[r2SCAN+rVV10//rev-vdW-DF2] Ni(acac)2 adsorbed on Al/Ni-terminated NiAl(110) precovered with 21.9 Ni per nm², 1.64 nm² cell, acac: acetylacetonate (remark: the same calculation in rev-vdW-DF2 missed its lab check on clean surfaces; may include the slab's own magnetism; the program warned about an electronic state): adsorption energy (negative if bound) = -3.41 eV
[harmonic transition-state theory on r2SCAN+rVV10//rev-vdW-DF2] formation of Mo((CH3)3CN)* and CH3C(CH2)(CH3)N* from the adsorbed Mo(CH3C(CH2)(CH3)N)((CH3)3CN) complex on Mo(321) (remark: the same calculation in rev-vdW-DF2 missed its lab check on barriers): log10 of the forward rate constant in s⁻¹ (200 °C) = -2.9, log10 of the forward rate constant in s⁻¹ (300 °C) = -0.1, log10 of the forward rate constant in s⁻¹ (400 °C) = 1.8, log10 of the backward rate constant in s⁻¹ (300 °C, per site at unit coverages) = 2.1